An O atom (neighbours Ga at 1.91 Å (which has 3 O), Zn at 1.93 Å (4 O), Zn at 2.02 Å (3 O), Zn at 2.09 Å (4 O); 2.68 Å from the defect) at an O vacancy holding one H (charge -1; as H on metal; the missing O was bonded to 1 In, 1 Ga and 1 Zn; nearest metals In at 1.5 Å, Ga at 1.7 Å, Zn at 1.9 Å, Zn at 3.4 Å and Zn at 3.4 Å) in amorphous InGaZnO4 with a low mass density of 5.24 g cm⁻³ was studied in HSE06 on r2SCAN geometries (remark: such values missed their lab check; a learned potential made the glass; metals trap two of the electrons, and in HSE06 such forms are almost never as stable as charge +1), where its ¹⁷O quadrupole coupling constant (C_Q) equals -3.14 MHz and its asymmetry parameter η of the electric field gradient tensor equals 0.32.